Calculated properties

Q: What does RPBE//r2SCAN+rVV10 give for bis(tert-butylimido)bis(dimethylamido)molybdenum adsorbed on bare Co(0001) (1.47 nm² cell) (remark: not checked against measurements)?
A: The adsorption energy of the intact molecule, negative when bound is 1.22 eV.

Q: What does rev-vdW-DF2//r2SCAN+rVV10 give for H2 adsorbed on amorphous Si3N4 with 4.3 NH2 and 4.3 NH per nm², carrying the product of N-H* + MoO2(acac)2 → N-MoO2(acac)* + Hacac (2.33 nm² supercell) (remark: not checked against measurements; one patch of a glass that a learned potential made; the precursor's own reaction is doubtful; the reference surface relaxed to a lower form; the slab has a lower form)?
A: The adsorption energy of the intact molecule, negative when bound is -0.06 eV.

Q: What does rev-vdW-DF2//r2SCAN+rVV10 give for dicobalt hexacarbonyl tert-butylacetylene adsorbed on a full inhibitor layer of (dimethylamino)trimethylsilane (bound by SiMe3(NMe2) + H* → SiC3H9* + C2H7N; 2.8 per nm²) on a-SiO2 with a surface OH coverage of 4.1 per nm² (1.45 nm² supercell) (remark: not checked against measurements; one patch of a glass that a learned potential made; the slab has a lower form)?
A: The adsorption energy of the intact molecule, negative when bound is -0.55 eV.

Task: estimate the optB88-vdW//r2SCAN+rVV10 result for HfCl4 adsorbed on a full inhibitor layer of butanal (bound by butanal → C4H7O* + ½ H2; 5.4 per nm²), less one molecule per cell, on bare platinum(111) (1.67 nm² supercell) (remark: not checked against measurements; the reference layer relaxed to a lower form).
Answer: adsorption energy of the intact molecule, negative when bound -1.03 eV

Task: estimate the RPBE//r2SCAN+rVV10 result for trimethoxy(propyl)silane adsorbed on uncovered cubic TaN(100) in a distorted form (1.54 nm² supercell) (remark: not checked against measurements; a structure isn't fully relaxed; its electronic state is in doubt; the ideal slab's distortion is peculiar to this cell).
Answer: adsorption energy of the intact molecule, negative when bound -0.54 eV

Q: What does HSE06-D3(BJ)//r2SCAN+rVV10 give for MoO2Cl2 adsorbed on a full inhibitor layer of butanethiol (bound by BuSH + OH* → C4H9S* + H2O; 5.8 per nm²), less one molecule per cell, on hydroxylated (0001) surface of hexagonal La2O3 with 10.0 OH groups per nm² (1.20 nm² supercell) (remark: not checked against measurements; the slab has a lower form; the surface has many forms, and lower ones may exist)?
A: The adsorption energy of the intact molecule, negative when bound is -0.65 eV.

Task: estimate the r2SCAN+rVV10 result for tetrakis(dimethylamido)hafnium adsorbed on a full inhibitor layer of (dimethylamino)trimethylsilane (bound by SiMe3(NMe2) → SiC5H14N* + ½ H2; 2.2 per nm²), less one molecule per cell, on bare ruthenium(10-10) (0.92 nm² supercell) (remark: not checked against measurements; crowded by its periodic images; its electronic state is in doubt; r2SCAN+rVV10's magnetism here may be an artefact).
Answer: adsorption energy of the intact molecule, negative when bound -1.35 eV

Task: estimate the r2SCAN+rVV10 result for Mo(CO)6 adsorbed on a full inhibitor layer of methanesulfonic acid (bound by MeSO3H → CH3SO3* + ½ H2; 5.6 per nm²) on bare (100) face of TiN (1.78 nm² supercell) (remark: not checked against measurements).
Answer: adsorption energy of the intact molecule, negative when bound -0.36 eV

Q: What does optB88-vdW//r2SCAN+rVV10 give for MoCl5 adsorbed on a full inhibitor layer of (dimethylamino)trimethylsilane (bound by SiMe3(NMe2) + H* → SiC3H9* + C2H7N; 3.4 per nm²), less one molecule per cell, on silicon (100)-(2×1) surface in which every dimer carries one OH group and one hydrogen atom (OH always on the same side of the row) (1.18 nm² supercell) (remark: not checked against measurements; an electron may have moved between the precursor and the surface)?
A: The adsorption energy of the intact molecule, negative when bound is -1.33 eV.

Q: What does optB88-vdW//r2SCAN+rVV10 give for H2O adsorbed on a full inhibitor layer of pivalic acid (bound by tBuCOOH + OH* → C5H9O2* + H2O; 3.3 per nm²) on a-HfO2 with a surface OH coverage of 6.7 per nm² (1.19 nm² supercell) (remark: r2SCAN+rVV10 missed its lab check on layers' densities and losses; includes a rearrangement of the surface; one patch of a glass that a learned potential made)?
A: The adsorption energy of the intact molecule, negative when bound is -0.86 eV.

Task: estimate the rev-vdW-DF2//r2SCAN+rVV10 result for (cyclopentadienyl)tris(dimethylamido)hafnium adsorbed on a full inhibitor layer of octylphosphonic acid (bound by OctPO3H2 → PC8H18O3* + ½ H2; 5.4 per nm²) on bare tungsten(110) (1.48 nm² supercell) (remark: not checked against measurements).
Answer: adsorption energy of the intact molecule, negative when bound -0.59 eV

Q: What does optB88-vdW//r2SCAN+rVV10 give for bis(cyclopentadienyl)dimethylhafnium adsorbed on a full inhibitor layer of pyridine (bound by pyridine → C5H4N* + ½ H2; 4.7 per nm²) on bare copper(111) (1.48 nm² supercell) (remark: not checked against measurements)?
A: The adsorption energy of the intact molecule, negative when bound is -0.77 eV.